Calculated properties

compound, functional, remark, result
amorphous Se₀.₆₈Ge₀.₂₁Sb₀.₁₁, r2SCAN with HSE06's shift, a learned potential made the glass, n(1550 nm) 2.628
amorphous Al₀.₄₁Hf₀.₃₆Zr₀.₂₃O₁.₇₉, r2SCAN with HSE06's shift, a learned potential made the glass, theoretical Tauc gap 5.50 eV; n(633 nm) 1.976